{"compound": "tetragonal N4Sn3", "space_group": "I41/amd, tetragonal", "system": "substitutional Al impurity at the Sn site (Al_Sn) (4-fold site), 1 out of 12", "method": "PBEsol+D3(BJ)", "maximum spin magnetic moment on a single atom [μB]": 0.119}
{"compound": "tetragonal ordered Hf0.5Ti0.5N", "space_group": "P4/mmm, tetragonal", "system": "(110)-oriented surface, 4.4 Å thick film", "method": "PBE", "N(E) within ~0.2 eV of EF [states/eV per atom]": 0.512}